First-principles data

Within r²SCAN, Na3LiP2O7 [C2221] is found to have a largest electro-optic tensor element r_ij of 0.17 pm/V and a largest EO figure of merit n³r of 0.61 pm/V.